At the r2SCAN+rVV10 level, an N atom (bonded to 2 C and Si, and to Si of the surface; one of 2 alike) of intact adsorbed SiH(NMe2)3 on bare (0001) face of beta-Si3N4 (areal coverage of 0.67 per square nanometer) (remark: the surface is metastable, as it has a lower form; at best metastable, as a reacted form is lower) shows a bond length N-C of 1.50 Å, a bond length N-Si of 1.89 Å, a bond length N-Si (to the surface) of 1.93 Å and a height above the adsorbate-free surface's top heavy atom of 1.5 Å.
According to r2SCAN+rVV10, an N atom (in a molecule with no bond to the surface; bonded to 2 C and Sn; accepting an H bond from O) of intact adsorbed Sn(NMe2)4 on α-cristobalite SiO2(101) with 2.4 OSiMe3 and 2.4 OH per nm² (coverage 0.61 per nm²) (remark: one of several forms of this termination; at best metastable, as a reacted form is lower) has a bond length N-C of 1.47 Å, a bond length N-Sn of 2.08 Å, a hydrogen-bond length from H to its acceptor (accepted from O) of 1.73 Å and a height above the adsorbate-free surface's top heavy atom of -1.1 Å.
According to r2SCAN+rVV10, an N atom (in C6H18N3Ti; bonded to 2 C and Ti, and to W of the surface) of the adsorbed product of the step Ti(NMe2)4 → Ti(NMe2)3* + NMe2* on W(110)-(2×1) with 0.5 ML of O in threefold hollow sites (areal coverage of 0.88 per square nanometer) (remark: the product may have lower forms) has a bond length N-C of 1.47 Å, a bond length N-Ti of 2.09 Å, a bond length N-W (to the surface) of 2.34 Å and a height above the adsorbate-free surface's top heavy atom of 1.3 Å.